Calculated properties

| formula | symmetry | system | method | remark | result |
|---|---|---|---|---|---|
| CHCHCCCHCHCC/IrAl(110) with mixed Al/Ir termination | - | - | rev-vdW-DF2 | this method missed its lab check | formation energy (against CH4(g) and H2(g)) 10.15 eV |
| amorphous HfO2 between TiN(001) electrodes | - | O on N's site (in the electrode's outer plane; nearest its centre are O at 0.0 Å, Ti at 2.0 Å and Ti at 2.2 Å) in a stack | PBEsol on r2SCAN geometries | atoms' shifts narrowly missed their lab check; one small model of the interface; the stack has a lower, rebuilt form | initial-state N 1s binding-energy shift caused by the defect (mean over 3 atoms 3.0 Å from the defect's centre) 0.01 eV |
| clean m-ZrO2(-111) | - | surface O atom (bonded to 2 Zr, and to Hf of the adsorbate; level with the adsorbate-free surface's top heavy atom) beside the adsorbed product of the step Hf(NEtMe)4 → Hf(NEtMe)3* + NEtMe*, coverage 0.75 per nm² | r2SCAN ΔSCF on r2SCAN+rVV10 geometries | its lab check passed, but had no case like this; the product may have lower forms | core-level O 1s binding energy (from the vacuum level of the adsorbate-free surface, calibrated to one measured line) 534.82 eV; core-level O 1s binding-energy shift (relative to the substrate's own line) -0.33 eV; initial-state part of the O 1s shift (relative to the substrate's own line) -0.45 eV; final-state (screening) part of the O 1s shift (relative to the substrate's own line) 0.12 eV |
| non-crystalline InGaZnO4 | - | Ga atom (bonded to 5 O; 3.64 Å from the defect) at an O vacancy holding one H (charge +1; as H on metal; the missing O was bonded to 1 In, 1 Ga and 1 Zn; nearest metals Ga at 1.8 Å, Zn at 2.1 Å, In at 2.4 Å, Zn at 3.0 Å and Ga at 3.5 Å) | HSE06 on r2SCAN geometries | such values missed their lab check; a learned potential made the glass; includes a lasting rearrangement of the glass | quadrupole coupling C_Q of ⁷¹Ga -13.9 MHz |
| hcp Ru (10-19)[1-210] symmetric tilt grain boundary | - | - | RPBE | the same calculation in r2SCAN missed its lab check | grain boundary energy 1.644 J/m² |
| extra O atom at an interstitial site near the amorphous Al2O3/amorphous InGaZnO4 interface | - | 0.5 Å into the amorphous InGaZnO4 from interface 1, bonded to 1 O at charge +2, bonded to 2 Ga + 1 Zn at charge -2 | TASK | one site in one model; includes a wider rearrangement of the stack; the defect moves or rebonds away from this site; not converged with the cell's size; the same calculation in HSE06 missed its lab check | effective correlation energy U (charge -1) -0.51 eV |
| amorphous GaZnO_x (Ga/Zn = 2/1) | - | O atom (neighbours Ga at 1.86 Å (which has 3 O), Ga at 1.88 Å (4 O), Ga at 1.89 Å (4 O); 5.42 Å from the defect) at an O vacancy holding one H (charge 0; as H on metal; the missing O was bonded to 2 Ga and 1 Zn; nearest metals Ga at 1.9 Å, Ga at 2.0 Å, Zn at 2.1 Å, Ga at 2.6 Å and Zn at 3.1 Å) | LAK on r2SCAN geometries | not checked against measurements; a learned potential made the glass; this form is never the stable one in HSE06 | isotropic ¹⁷O hyperfine coupling -65.9 MHz; principal ¹⁷O hyperfine value (smallest in size) -56.9 MHz; principal ¹⁷O hyperfine value (middle in size) -57.4 MHz; principal ¹⁷O hyperfine value (largest in size) -83.5 MHz |
| amorphous In-Ga-Zn oxide (In:Ga:Zn = 2:1:3) | - | O atom (bonded to 1 In and 3 Zn; 3.40 Å from the defect) at interstitial H (charge -1; as a hydroxyl; nearest metals Zn at 2.5 Å, Zn at 2.5 Å, Zn at 2.6 Å, In at 2.7 Å and In at 2.7 Å) | HSE06 on r2SCAN geometries | such values missed their lab check; a learned potential made the glass; metals trap two of the electrons, and in HSE06 such forms are almost never as stable as charge +1; includes a lasting rearrangement of the glass; the sign means little, as η is near 1 | quadrupole coupling C_Q of ¹⁷O -2.98 MHz |
| alpha-quartz SiO2 | P3_221 | V_O center, charge +2, atom: Si with 3 O at 1.54 to 1.56 Å, 2.2 Å from the defect | r2SCAN ΔSCF | such values missed their lab check; the frozen core may make Si's shifts 10 to 20% too large | core-level Si 2p binding-energy shift (relative to the perfect crystal) 3.06 eV; initial-state part of the Si 2p shift (relative to the perfect crystal) 3.05 eV; final-state (screening) part of the Si 2p shift (relative to the perfect crystal) 0.01 eV |
| alpha-quartz GeO2 | P3_121 | C_Ge center | DFT (r2SCAN) | this charge state isn't settled | Bader charge of the C atom (defect charge +3) 2.43 e; Bader charge of the C atom (defect charge +2) 2.42 e; Bader charge of the C atom (defect charge +1) 2.45 e |
| β-Si3N4 | - | (P_Si–C_Si) defect complex, charge -3, C1 symmetry, atom: the defect's C, with 2 N, 1 P and 1 Si as neighbours | DFT (r2SCAN) | the defect has a further local mode, which wasn't calculated; further local modes may be missing | single-atom (Einstein) wavenumber (stiffest axis, with all other atoms held) 866 cm-1; single-atom (Einstein) wavenumber (middle axis, with all other atoms held) 780 cm-1; single-atom (Einstein) wavenumber (softest axis, with all other atoms held) 684 cm-1 |
| Ta | Im-3m | jump of one solute Pd atom into a neighboring Ta vacancy, 2.86 Å jump with fractional vector 0.5, 0.5, 0.5 | r2SCAN + a wind-force scattering model | this method missed its lab check; its sign is often wrong in transition metals | electron-wind coefficient K, the wind's effective charge times the resistivity (negative if pushed along the electron flow) (current along the jump) 41 μΩ cm |
| aqueous reaction Si(NHSiH3)(OH)2-NHSiH3 + OH⁻ (Si–N scission, SiN_x cluster model) | - | 3 further explicit waters, etchant at 1 mol/L, associative path | PBE0-D3(BJ)/SMD//B3LYP-D4 | this method missed its lab check | Gibbs energy of the product complex relative to the separated reactants (25 °C) -35.1 kJ/mol |
| dimer-reconstructed Si(100)-(2×1) surface with each dimer atom capped by one H | - | etch step (*Si)2(*SiH)Si(OH) + H2O(g) → (*Si)2Si(OH)2 + *SiH2 (H2O breaking the Si-Si dimer bond), 1.18 nm² cell | r2SCAN+rVV10 | - | zero-point correction to the activation barrier (from the adsorbed state) -0.04 eV; zero-point correction to the transition-state energy (relative to the separated reactants) 0.05 eV; zero-point correction to the adsorption energy before reaction 0.09 eV; zero-point correction to the reaction energy (from the separated reactants to the product) 0.02 eV |
| adsorbed CO2 on Ir(111) with preadsorbed F at 13.6 atoms/nm² | - | 1.03 nm² cell | r2SCAN+rVV10//rev-vdW-DF2 | the same calculation in rev-vdW-DF2 missed its lab check on clean surfaces | adsorption energy (negative if bound) -1.08 eV |
| gas-phase reaction [Zr(nPr)4]2 → 2 Zr(nPr)4 | - | - | a collision-limit estimate on PBE0-D3(BJ) | not checked against measurements; at the collision or kT/h limit | log10 of an upper bound on the high-pressure rate constant in s⁻¹ (200 °C) 13.0 |
| isolated system of one neutral sulfur atom and one neutral arsenic atom | - | lowest electronic state found, spin-unrestricted | scalar-relativistic r2SCAN | - | net number of unpaired spins (0.5 Å apart) 3; net number of unpaired spins (0.6 Å apart) 3; net number of unpaired spins (0.7 Å apart) 1; net number of unpaired spins (0.8 Å apart) 1; net number of unpaired spins (0.9 Å apart) 1; net number of unpaired spins (1 Å apart) 1 |
| surface reaction between MoO2Cl2* and BH2* giving MoO2Cl* and BH2Cl* on molybdenum (110) | - | - | r2SCAN+rVV10//rev-vdW-DF2 | this method puts whole depositions too far uphill | reaction energy (each species adsorbed separately) 0.63 eV |
| clean Cu(111) | - | ordered monolayer of the phosphonic acid C11H26NO3P (R-PO(OH)2 → RPO3H* + ½ H2, R = 11-aminoundecyl), 4.55 molecules per nm², 1 per cell | rev-vdW-DF2 | this kind of calculation missed its lab check; such changes were mostly too negative | change in work function on coating -0.49 eV |
| pseudomorphic Cu monolayer on Co(0001) | - | - | RPBE | the added element's arrangement is assumed | work function 4.7 eV |
| clean W(110) | - | Hf atom (bonded to 4 Cl, and to 4 W of the surface) of intact adsorbed HfCl4, coverage 0.88 per nm² | r2SCAN ΔSCF on r2SCAN+rVV10 geometries | its lab check passed, but had no case like this; its calibration, in a metal, may not carry over; less sure for a transition metal in a compound | core-level Hf 4f7/2 binding energy (from the Fermi level, calibrated to one measured line) 15.18 eV |
| interstitial O in a stack of amorphous ZrO2 between TiN(001) electrodes with 5.2 more O per nm² | - | 1.9 Å from the electrode's outer plane at interface 1, 8.6×10¹³ per cm² | LAK | one site in one model | number of Bader electrons that the electrode gains from the defect -0.94; Bader charge of the O atom -1.24 e |
| an O vacancy in amorphous In-Ga oxide (In:Ga = 1:5) | - | 180-atom sample no. 7 | HSE06 (relaxed in HSE06) | a learned potential made the glass; not checked against measurements | long-range migration barrier from the deepest site (charge +2) 1.29 eV |
| interstitial H near the interface of SiO2 on the polar faces of 4H-SiC (model 3) | - | 5.0 Å into the 4H-SiC from interface 1, the Si face, (0001), of 4H-SiC against SiO2, bonded to 1 C + 1 Si at charge +1, bonded to 4 Si at charge -1 | hybrid DFT (HSE06) | one site in one model | net spin moment (charge state 0) 1 μB; intrinsic atomic orbital (IAO) charge of the H atom (charge state 0) 0.01 e; largest Hirshfeld spin of one atom, on H (charge state 0) 0.28 μB |